At the DFT-r2SCAN level, interstitial O in a stack of monoclinic ZrO2(010) between TiN(001) electrodes with 5.5 more O per nm² (2.4 Å inside the electrode from interface 1, 9.2×10¹³ per cm²) (remark: one site in one model; the defect moves or rebonds away from this site; only its sign was checked against measurements) shows an electron barrier shift (positive for an increase in effective work function) of -0.04 eV.
According to DFT-r2SCAN, Mo on Hf's site in a stack of monoclinic HfO2(010) between Mo(110) electrodes with 5.6 more O per nm² (7-fold O-coordinated site in m-HfO$_{2}$, 3.2 Å from the electrode's outermost plane at interface 1, 9.4×10¹³ cm⁻²) (remark: one site in one model; only its sign was checked against measurements) has an electron barrier shift (positive for an increase in effective work function) of 0.03 eV.
At the DFT-HSE06 level, interstitial O in a stack of amorphous HfO2 between W(110) electrodes with 6.2 more O per nm² (1.4 Å from the electrode's outer plane at interface 2, 8.8×10¹³ per cm²) (remark: one site in one model; only its sign was checked against measurements) shows an electron barrier shift (positive for an increase in effective work function) of 0.02 eV.
At the DFT-PBEsol level, an O vacancy in a stack of amorphous Al2O3 between Mo(110) electrodes with 6.2 more O per nm² (1.2 Å from the electrode's outer plane at interface 2, at a site bonded to 1 Al + 3 Mo, 8.9×10¹³ per cm²) (remark: one site in one model; only its sign was checked against measurements) shows an electron barrier shift (positive for an increase in effective work function) of -0.05 eV.
At the DFT-HSE06 level, H in place of O in a stack of (001) monoclinic HfO$_{2}$ between (001) Ti$_{3}$AlC electrodes (1.6 Å from the outermost electrode layer at interface 1, site with 2 Hf + 1 Ti nearest neighbours, areal density 7.5×10¹³ cm⁻²) (remark: one site in one model; run without spin; only its sign was checked against measurements) shows an electron barrier shift (positive for an increase in effective work function) of 0.14 eV.
At the LAK level, H_O in the Ru(0001)/a-Al$_{2}$O$_{3}$/Ru(0001) stack (1.1 Å from the outermost electrode layer at interface 1, site with 2 Al + 1 Ru nearest neighbours, areal density 10.5×10¹³ cm⁻²) (remark: one site in one model; the defect moves or rebonds away from this site; only its sign was checked against measurements) shows an electron barrier shift (positive for an increase in effective work function) of -0.52 eV.
At the LAK level, Al on N's site in a stack of amorphous HfO$_{2}$ between TiN(001) electrodes with 5.2 more O per nm² (0.7 Å from the outermost electrode layer at interface 1, site with 1 Hf + 5 Ti nearest neighbours, areal density 8.6×10¹³ cm⁻²) (remark: one site in one model; the defect moves or rebonds away from this site; includes another atom's leaving its site; includes a wider rearrangement of the stack; only its sign was checked against measurements) shows an electron barrier shift (positive for an increase in effective work function) of -0.62 eV.
According to DFT-HSE06, the oxygen vacancy in an orthorhombic Hf$_{0.5}$Zr$_{0.5}$O$_{2}$ capacitor with TiN(111) electrodes and 5.6 additional oxygen atoms per nm² (in orthorhombic Hf$_{0.5}$Zr$_{0.5}$O$_{2}$, 4.0 Å from the outermost electrode plane at interface 2, site coordinated by 2 Hf and 2 Zr, 6.3×10¹³ cm⁻²) (remark: one site in one model; includes a false magnetism of the electrode; only its sign was checked against measurements) has an electron barrier shift (positive for an increase in effective work function) of 0.03 eV.
At the DFT-HSE06 level, an interstitial O defect in a metal/orthorhombic Hf$_{0.5}$Zr$_{0.5}$O$_{2}$/metal sandwich with W(001) as both electrodes (embedded 2.9 Å in the electrode at interface 1, 7.5×10¹³ cm⁻²) (remark: one site in one model; only its sign was checked against measurements) shows an electron barrier shift (positive for an increase in effective work function) of -0.03 eV.
At the DFT-HSE06 level, C-for-O substitution in a monoclinic HfO$_{2}$(010) stack with Pt(111) electrodes on both sides (1.3 Å from the outermost electrode layer at interface 1, site with 2 Hf + 1 Pt nearest neighbours, areal density 9.4×10¹³ cm⁻²) (remark: one site in one model; the defect moves or rebonds away from this site; run without spin; only its sign was checked against measurements) shows an electron barrier shift (positive for an increase in effective work function) of -0.19 eV.
According to DFT-HSE06, F on O's site in a stack of amorphous HfO2 and amorphous SiO2 between TiN(001) electrodes with 1.7 more O per nm² (at interface 2 (electrode/amorphous SiO$_{2}$), 2.1 Å from the electrode's outer plane, bonded to 1 Si and 1 Ti, 8.6×10¹³ per cm²) (remark: one site in one model; only its sign was checked against measurements) has an electron barrier shift (positive for an increase in effective work function) of -0.28 eV.
According to LAK, N replacing O in the TiN(001) / a-Ta$_{2}$O$_{5}$ / TiN(001) stack (2.1 Å from the outermost electrode layer at interface 1, site with 2 Ta + 1 Ti nearest neighbours, areal density 8.6×10¹³ cm⁻²) (remark: one site in one model; the oxide holds a little charge at the Fermi level; only its sign was checked against measurements) has an electron barrier shift (positive for an increase in effective work function) of 0.03 eV.
At the LAK level, La on Si's site in a stack of amorphous SiO$_{2}$ between TiN(001) electrodes with 1.7 more O per nm² (2.9 Å from the outermost electrode layer at interface 1, site with 1 N + 3 O nearest neighbours, areal density 8.6×10¹³ cm⁻²) (remark: one site in one model; the defect moves or rebonds away from this site; another form of the defect shifts it differently; only its sign was checked against measurements) shows an electron barrier shift (positive for an increase in effective work function) of -0.32 eV.
At the DFT-PBEsol level, C replacing O in the TaN(001) / a-HfO$_{2}$ / TaN(001) stack (2.1 Å from the outermost electrode layer at interface 1, site with 3 Hf + 1 Ta nearest neighbours, areal density 8.0×10¹³ cm⁻²) (remark: one site in one model; only its sign was checked against measurements) shows an electron barrier shift (positive for an increase in effective work function) of -0.03 eV.
According to DFT-r2SCAN, an N vacancy in a stack of amorphous Al2O3 between TiN(001) electrodes (4.2 Å inside the electrode from interface 1, at a site bonded to 6 Ti, 8.6×10¹³ per cm²) (remark: one site in one model; only its sign was checked against measurements) has an electron barrier shift (positive for an increase in effective work function) of 0.02 eV.
According to LAK, H in place of O in a stack of (001) monoclinic HfO$_{2}$ between (001) TaC electrodes (1.9 Å from the outermost electrode layer at interface 1, site with 2 Hf + 1 Ta nearest neighbours, areal density 7.5×10¹³ cm⁻²) (remark: one site in one model; includes another atom's leaving its site; includes a wider rearrangement of the stack; only its sign was checked against measurements) has an electron barrier shift (positive for an increase in effective work function) of -0.01 eV.
According to DFT-PBEsol, a W vacancy in a stack of amorphous SiO2 between W(110) electrodes with 1.8 more O per nm² (topmost electrode plane facing the oxide at interface 1, 2 O + 8 W ligands, N$_{s}$ = 8.8×10¹³ cm⁻²) (remark: one site in one model; only its sign was checked against measurements) has an electron barrier shift (positive for an increase in effective work function) of 0.07 eV.
At the DFT-HSE06 level, interstitial O in a stack of amorphous SiO2 between TaN(001) electrodes with 4.0 more O per nm² (3.3 Å inside the electrode from interface 1, 8.0×10¹³ per cm²) (remark: one site in one model; only its sign was checked against measurements) shows an electron barrier shift (positive for an increase in effective work function) of -0.42 eV.
At the DFT-HSE06 level, oxygen interstitial in an platinum(111)/amorphous ZrO$_{2}$/platinum(111) stack (embedded 3.7 Å in the electrode at interface 1, 9.9×10¹³ cm⁻²) (remark: one site in one model; run without spin; only its sign was checked against measurements) shows an electron barrier shift (positive for an increase in effective work function) of -0.11 eV.
At the DFT-r2SCAN level, Ru on Si's site in a stack of amorphous SiO2 between Ru(0001) electrodes with 1.1 more O per nm² (2.1 Å from the electrode's outer plane at interface 1, at a site bonded to 4 O, 10.5×10¹³ per cm²) (remark: one site in one model; includes another atom's leaving its site; only its sign was checked against measurements) shows an electron barrier shift (positive for an increase in effective work function) of 0.74 eV.
At the LAK level, interstitial N in a stack of amorphous HfO2 between Ru(0001) electrodes (1.0 Å from the electrode's outer plane at interface 1, 10.5×10¹³ per cm²) (remark: one site in one model; only its sign was checked against measurements) shows an electron barrier shift (positive for an increase in effective work function) of 0.04 eV.
According to DFT-HSE06, a vacancy on an O site in a stack of amorphous Al$_{2}$O$_{3}$ with TaN(001) electrodes on both sides (1.9 Å from the outermost electrode layer at interface 1, site with 2 Al + 1 Ta nearest neighbours, areal density 8.0×10¹³ cm⁻²) (remark: one site in one model; includes a wider rearrangement of the stack; another form of the defect shifts it differently; only its sign was checked against measurements) has an electron barrier shift (positive for an increase in effective work function) of 0.36 eV.